| Compound | Symmetry | Method | Volume per atom [Å³/atom] |
|---|---|---|---|
| CoIr | P4/mmm | r2SCAN meta-GGA | 12.6 |